First-principles data

antipolar orthorhombic (Pbca) ZrO2 with Nd on 6.25% of the cation sites and compensating vacancies on 1.56% of the O sites, clamped to the polar phase's (111) plane at -2% biaxial strain, in its own lowest orientation, one quasi-random Zr30Nd2O63 cell by r2SCAN+rVV10 → average effective coordination number of Nd 6.4, mean interatomic distance from Nd to its bonded neighbors 2.326 angstrom, average effective coordination number of Zr 6.7, mean interatomic distance from Zr to its bonded neighbors 2.134 angstrom, average effective coordination number of O 3.4, mean interatomic distance from O to its bonded neighbors 2.138 angstrom